Calculated properties

NbMoPt$_{6}$ (space group P$\bar{6}$m2, #187) by r²SCAN+rVV10 → calculated energy band gap 0.00 eV
SrNiOTe (space group Cmcm, #63), at 4 GPa by PBE → calculated energy band gap 0.00 eV
RhNi$_{2}$ (space group P$\bar{3}$m1, #164) by PBEsol → calculated energy band gap 0.00 eV
Ni$_{3}$Al$_{4}$ (space group C2/m, #12), +0.5% uniaxial strain along [010] by LDA → calculated energy band gap 0.00 eV
AgVO$_{3}$ (space group Fd$\bar{3}$m, #227) by HSE06 → calculated energy band gap 1.95 eV
WNBr (space group Cmmm, #65) by PBEsol → calculated energy band gap 0.00 eV
TiO2 (space group C2221) by HSEsol → calculated energy band gap 4.82 eV [measured: TiO2 (TiO2(B)): band gap = 3.0 eV (n-type)]
rutile GeO$_{2}$ (space group P4$_{2}$/mnm, #136), +2.25% shear strain between [100] and [001] by HSE06@PBE → calculated energy band gap 2.96 eV [measured: unstrained GeO2 (rutile, P42/mnm): band gap = 4.68 eV]
rock-salt LiCl by PBE0 → calculated energy band gap 8.37 eV [measured: band gap = 9.33 eV]
PtNiCu$_{6}$ (space group P4/mmm, #123), +4.5% biaxial strain in the (001) plane, other dimensions held by PBEsol → calculated energy band gap 0.00 eV
LaLuF6 (space group P2/m) by PBE → calculated energy band gap 6.46 eV
Sc$_{3}$C$_{2}$Cl (space group P$\bar{3}$m1, #164) by AM05 → calculated energy band gap 0.39 eV
NaTlZn$_{2}$F$_{6}$ (space group Pmm2, #25), at 5 GPa by HSE06@PBE → calculated energy band gap 5.20 eV
ordered Sn$_{0.5}$Ge$_{0.5}$Te (space group R$\bar{3}$m, #166) by HSE06@PBE → calculated energy band gap 0.48 eV
ordered Hf$_{0.75}$Zr$_{0.25}$O$_{2}$ (space group Pmm2, #25), +1% uniaxial strain along [001] by PBEsol → calculated energy band gap 4.37 eV
Si6Ge5Sn (space group Cm) by HSE06 → calculated energy band gap 0.91 eV